Computed values

Formula	Case	Functional	Remark	Ru 3d5/2 XPS peak position on a Fermi-referenced binding-energy scale calibrated with one measured line [eV]	Ru 3d5/2 BE shift from the substrate signal [eV]
adsorbate-free Ru(0001)	surface Ru atom (bonded to 9 Ru, and to I of the adsorbate; level with the adsorbate-free surface's top heavy atom; one of 3 alike) beside intact adsorbed EtI, adsorption density 0.99 nm⁻²	PBEsol ΔSCF on r2SCAN+rVV10 geometries	its lab check passed, but had no case like this; at best metastable, as a reacted form is lower	279.72	-0.28